Calculated properties

compound, symmetry, case, functional, remark, result
non-crystalline In–Ga–Zn oxide with [In]:[Ga]:[Zn] = 1:4:1, -, "Zn atom (bonded to 3 O and 1 H; to 4 O without the defect; 1.92 Å from the defect) at an O vacancy holding one H (charge -1; as H on metal; the missing O was bonded to 1 In, 2 Ga and 1 Zn; nearest metals Zn at 2.1 Å, In at 2.2 Å, Ga at 2.2 Å, Ga at 2.8 Å and Zn at 3.1 Å)", r2SCAN, "not checked against measurements; a learned potential made the glass; it may ionize in a larger cell; metals trap two of the electrons, and in HSE06 such forms are almost never as stable as charge +1; without the cell's charged background, about 0.2 eV higher per unit of positive charge; with the core hole its sign may differ", initial-state Zn 1s core-level binding energy shift relative to the Zn average in the defect-free film 0.17 eV; initial-state Zn 1s core-level shift (CLS) from the same atom's binding energy in the pristine structure 0.56 eV
the gas-phase protolysis WOCl4 + CH3CH(CH3)OH → WO(CH3CH(CH3)O)Cl3 + HCl, -, -, CCSD(T)//ωB97X-D3(BJ), the same calculation in ωB97M-V missed its lab check on transition metals' reaction enthalpies, enthalpy of reaction at 298 K -46.5 kJ/mol
"initially bare Al(100), then modified (added F: 25.1 per nm²)", -, "recoil ejection of F from the surface, kick along the outward normal to the F atom, which has 2 F-Al bonds to the surface and is outermost, 1.27 nm² cell at 0 K", RPBE on r2SCAN geometries, the same calculation in r2SCAN missed its lab check on differences between elements' cohesive energies, single-point removal energy of neutral F with no geometry optimization 7.31 eV
Dy2O3, Ia-3, "Rh on Dy's site, on the 8a site with 6 O neighbours at a mean 2.28 Å", G0W0 from r2SCAN + r2SCAN relaxation energies, less sure for a partly filled d or f shell; a charge may not be stable; an unsure finite-size correction; the host's gap may be too narrow; not converged with the cell's size; not checked against measurements, (3−/4−) charge transition level above the VBM 5.53 eV
CH3CH2I* → C2H5* + I* on Ru(0001) at a C2H5 precoverage of 4.9 nm⁻², -, A = 1.02 nm², harmonic transition-state theory on r2SCAN+rVV10//rev-vdW-DF2, the same calculation in rev-vdW-DF2 missed its lab check on clean surfaces' barriers; the layer has a lower arrangement that the search missed; the program warned about an electronic state; the search may have missed a lower arrangement of the layer, "log10(k_f/s⁻¹) at 200 °C 10.1; log10(k_f/s⁻¹) at 300 °C 10.6; log10(k_f/s⁻¹) at 400 °C 10.9; log10(k_rev/s⁻¹) at 300 °C, per site at unit coverages -4.0"
tetragonal ordered AlSb0.5As0.5, P-4m2, "substitutional Pd on the Al site, atomically ordered alloy", r2SCAN+rVV10, this charge state isn't settled, "r_min(Pd–As), charge state q = -1 2.50 angstrom; Pd displacement from the ideal lattice site, charge state -1 0.09 angstrom"
H2* → 2 H* on Al/Ir-terminated IrAl(110) with 2.9 N(CH3)2 per nm² preadsorbed, -, A = 1.02 nm², harmonic transition-state theory on RPBE//rev-vdW-DF2, the saddle is mainly another motion than the bond's breaking, "log10(k_f/s⁻¹) at 200 °C 8.6; log10(k_f/s⁻¹) at 300 °C 9.2; log10(k_f/s⁻¹) at 400 °C 9.6; log10(k_rev/s⁻¹) at 300 °C, per site at unit coverages 0.4; log10 of the reactive uptake coefficient at 300 °C, excluding site blocking by the layer -3.3"
gaseous Sn(OH)(Me-amd), -, "name: (N,N'-dimethylacetamidinato)(hydroxo)tin", binary-encounter-Bethe (BEB) theory on G0W0 levels//ωB97X-D3(BJ), not checked against measurements, total electron-impact ionization cross section at 10 eV 0.629 Å²; total electron-impact ionization cross section at 12 eV 1.73 Å²; total electron-impact ionization cross section at 15 eV 3.92 Å²; total electron-impact ionization cross section at 20 eV 8.65 Å²; total electron-impact ionization cross section at 30 eV 15.3 Å²; total electron-impact ionization cross section at 50 eV 20.8 Å²
hydroxylated α-Al2O3(0001) surface with 15.3 bridging OH groups per nm², -, "N atom (in a molecule with no bond to the surface; bonded to 2 H and C; accepting an H bond from O, donating an H bond to O) of intact adsorbed BuNH2, adsorbed at an areal density of 0.73/nm²", HSE06 ΔSCF on r2SCAN+rVV10 geometries, -, "N 1s BE (vs. E_vac of the adsorbate-free surface, one-point calibration to experiment) 403.89 eV"
(2×2) phase of fcc-site O on Ir(111) at 1/4 ML coverage, -, "surface O atom (bonded to Ir, and to Al of the adsorbate; 0.9 Å above the adsorbate-free surface's top heavy atom) beside reacted AlH3(NMe3) (split into C3H11AlN (on Ir and O) and H (on Ir)), adsorbed at an areal density of 0.98/nm²", r2SCAN+rVV10, other products may be lower, O-Ir bond distance 2.05 angstrom; interatomic distance of the O-Al bond (substrate to adsorbate) 1.71 angstrom
aluminum nitride, -, "substitutional Sb on the N site, charge -1, spin 1/2, about Cs symmetry, nucleus: Al with 4 N at 1.90 to 1.94 Å, 3.24 Å from the atom with the most spin", r2SCAN on HSE06 geometries, -, e²qQ/h of ²⁷Al 4.42 MHz; local spin population from Voronoi analysis 0.010 electrons
single interstitial W atom in a-W64B20N16, -, "geometry-optimized from the largest cavities, site average", PBEsol on r2SCAN geometries, not checked against measurements; a learned potential made the glass, solution energy referenced to bulk W 0.47 eV
wurtzite ZnO with Mn on 16.7% of the cation sites, -, "stress-free, one quasi-random Zn40Mn8O48 cell, single domain", HSE06, the same calculation in r2SCAN+rVV10 missed its lab check, "d33 11.3 pm/V; d31 -5.5 pm/V; d15 -10.8 pm/V; d33,f of a substrate-clamped film along the c axis 5.73 pm/V"
surface obtained by adsorbing 5.5 HF per nm² on the bare (001) face of anatase TiO2, -, "removal of one surface atom as H2O(g), cell area 1.28 nm²", r2SCAN+rVV10, "not checked against measurements; a rebuilt layer, which a real surface needn't reach; an upper bound; the starting surface has a lower form", "energy of removal at the most favourable site found, using surface ligands where any are needed 1.12 eV"
gaseous InCl2(OtBu), -, name: (tert-butoxo)dichloroindium, binary-encounter-Bethe (BEB) theory on G0W0 levels//ωB97X-D3(BJ), not checked against measurements, total electron-impact ionization cross section at 12 eV 0.316 Å²; total electron-impact ionization cross section at 15 eV 2.79 Å²; total electron-impact ionization cross section at 20 eV 8.15 Å²; total electron-impact ionization cross section at 30 eV 15.7 Å²; total electron-impact ionization cross section at 50 eV 22.1 Å²; total electron-impact ionization cross section at 70 eV 23.5 Å²
"bare Ge(100), with buckled dimers (p(2×2))", -, "C atom (bonded to 3 H and C; one of 4 alike) of intact adsorbed SiH3(NiPr2), coverage 0.78 per nm²", PBEsol ΔSCF on r2SCAN+rVV10 geometries, not checked against measurements, chemical shift ΔE_b of the carbon 1s binding energy relative to carbon bonded to 3 hydrogen atoms and to carbon in SiH3(NiPr2) vapour -0.27 eV
reaction AlH3(N(CH3)3)* → AlH3* + N(CH3)3* on Al/Sc-terminated Al3Sc(111) precovered with 2.5 acac per nm², -, "2.03 nm² cell, acac: acetylacetonate", harmonic transition-state theory on RPBE//rev-vdW-DF2, "it may split as it lands; the barrier may be too high, as the path starts above the reactants' lowest state; may be too fast, as any rise to the separated fragments isn't counted; the reactant is unbound in this method, so this means little", log10(k_f/s⁻¹) at 200 °C 7.7; log10(k_f/s⁻¹) at 300 °C 8.6; log10(k_f/s⁻¹) at 400 °C 9.3
unmodified (-111) face of monoclinic-phase HfO2, -, "reaction Hf(Me2amd)2* + H(Me2amd)(g) → Hf(Me2amd)3* + H* (on O) (Me2amd = N,N'-dimethylacetamidinate) at a top Hf atom (originally bonded to 6 O), cell area 1.31 nm²", ωB97M-V//r2SCAN+rVV10, not checked against measurements; a state may be metastable; crowded by its periodic images; the last uptake includes an O atom's return to its site, reaction energy of ligand uptake -0.11 eV
silicon, -, "W at a substitutional site, net charge -1, 1 unpaired e⁻, 1E20 defects/cc, free-carrier scattering omitted", r2SCAN + T-matrix and Boltzmann transport, this method missed its lab check on dopants that give free carriers; leaves out scattering by the defect's spin or reorientation; sensitive to a small gap between the defect's levels, "thermal conductivity (lattice part, 200 K) 71.0 W/m-K; thermal conductivity (lattice part, 400 K) 45.1 W/m-K; thermal conductivity (lattice part, 600 K) 33.9 W/m-K"
"Si0.5Ge0.5(100) dimer row with OH on Si and H on Ge in every dimer, alternating side to side", -, "band of the Ge-H stretch of GeH bonded to three Si (one mode per cell) at the reacting site before the step O-H* + MoO2Cl2 → O-MoO2Cl* + HCl, simulation cell of 1.2 nm²", r2SCAN+rVV10, one random arrangement of the alloy, "harmonic normal-mode frequency 2042 cm^-1; 0→1 transition wavenumber (Morse oscillator estimate) 1959 cm^-1; harmonic freq. (deuterated, H → D) 1453 cm^-1"
HfF4(-111), -, "ligand transfer F* + Hacac → acac* + HF, which hands acac to a top Hf atom (originally bonded to 6 F), cell area 1.78 nm²", r2SCAN+rVV10, -, "zero-point energy contribution to the activation energy from the adsorbed state -0.10 eV; zero-point energy correction to the transition-state energy, relative to the separated reactants -0.06 eV; zero-point energy change upon adsorption prior to reaction 0.05 eV; reaction ZPE change, ΔZPE_rxn (separated products minus separated reactants) -0.09 eV"
Ti3SiC2, P63/mmc, "Bi migration by the vacancy mechanism, on Si's site, paired with a vacancy of Si", optB86b-vdW on r2SCAN geometries, the same calculation in r2SCAN missed its lab check, diffusion activation energy at constant vacancy concentration 0.67 eV
HfN, Fm-3m, "in shear on (111) along [11-2], other stresses relaxed", RPBE, the same calculation in r2SCAN missed its lab check; in r2SCAN an instability sets in before the peak, "τ_ideal (true shear stress, first peak) 36.3 GPa"
non-crystalline In–Ga–Zn oxide with [In]:[Ga]:[Zn] = 1:3:6, -, "Zn atom (bonded to 4 O at 1.92 to 1.99 Å), no defects, quench #7", r2SCAN, such values missed their lab check; a learned potential made the glass, ⁶⁷Zn quadrupolar coupling constant C_Q 16.0 MHz; asymmetry parameter of the nuclear quadrupole interaction 0.83
the aqueous cleavage of the Si-O bond of Si(CH3)(OH)2-OSiH3 (a cluster model of a low-k organosilicate) by F⁻, -, "2 further explicit waters, etchant at 1 mol/L, associative path", ωB97M-V/SMD//B3LYP-D4, this method missed its lab check, ΔE_elec of the reactant complex vs. separated reactants -60.2 kJ/mol; electronic energy of the Si–F bond-forming first transition state with respect to the separated reactants -26.6 kJ/mol; relative electronic energy of the adduct intermediate (separated reactants set to zero) -42.4 kJ/mol; electronic energy ΔE of the second TS (rupture of the Si–O bond) measured from the separated reactants -17.9 kJ/mol; ΔE_elec of the product complex vs. separated reactants -37.8 kJ/mol
(101) surface of α-cristobalite SiO2 with 4.9 Q³ silanols/nm², -, "band of the bend of OH bonded to Hf and Si (mixed with the Si-O stretch of O bonded to Hf and Si; one mode per cell) at the reacting site before the step O-HfCl(OH)2* + H2O → O-Hf(OH)3* + HCl (earlier: HfCl4 binds at O-H and loses Cl as HCl, then H2O replaces the grafted group's Cl with OH, releasing HCl (twice)), simulation cell of 1.6 nm²", PBEsol, not checked against measurements, out-of-plane IR intensity per cell 8.6 km/mol
"VN/o-HfO2/VN stack in short circuit ((001)-oriented Pca2_1 film, V-terminated (111) electrodes)", -, "t_FE = 8 cation layers, B1-VN strained to the FE lattice, abrupt monodomain model, P vs. cubic fluorite", PBEsol on r2SCAN+rVV10 geometries, the same calculation in r2SCAN+rVV10 missed its lab check; includes any change in the interface's bonding, ferroelectric modulation of the electron barrier height (polarisation away from minus towards the electrode) -0.50 eV
polar Pca2₁ phase of Hf0.5Zr0.5O2 with 6.25 cat.% Al and F on 3.12% of anion sites, -, "σ = 0, single SQS configuration, Hf15Zr15Al2O62F2", HSE06, not checked against measurements, computed bandgap (counting any defect levels) 5.8 eV
the reaction CCHCCCHCHCC* → CCCHCHCC* + CHC* on Rh(100), -, -, harmonic transition-state theory on r2SCAN+rVV10//rev-vdW-DF2, "the same calculation in rev-vdW-DF2 missed its lab check on barriers; the barrier may be too low, as DFT didn't follow the whole path", "log10(k_f/s⁻¹) at 200 °C 3.0; log10(k_f/s⁻¹) at 300 °C 4.9; log10(k_f/s⁻¹) at 400 °C 6.2; log10(k_rev/s⁻¹) at 300 °C, per site at unit coverages -1.3"
reactant complex of the gas-phase abstraction Ru(PhEt)(chd) + F → Ru(cyclo[C(CHCH3)CHCHCHCHCH])(chd) + HF, -, "doublet; PhEt: ethylbenzene, chd: 1,3-cyclohexadiene", ωB97M-V//ωB97X-D3(BJ), not checked against measurements, H − H(separated reactants) at 298 K -240.8 kJ/mol
ZrCl2 adsorbed on Al-terminated D023-ZrAl3(110), -, -, rev-vdW-DF2, this method missed its lab check, formation energy referenced to solid Zr and gas-phase HCl and H2 -3.97 eV
gallium arsenide, -, "vacancy–Ga complex (V_{As}–Ga_{As}), N↑ − N↓ equivalent to 1 μB at q = 0 and 0 μB at q = -1, higher-lying local minimum at q = -1", DD-r2SCAN, such values missed their lab check, FWHM at 0 K of the luminescence from electron capture by a centre of charge 0 0.13 eV; emission linewidth at 0 K for hole capture by the -1 charge state 0.12 eV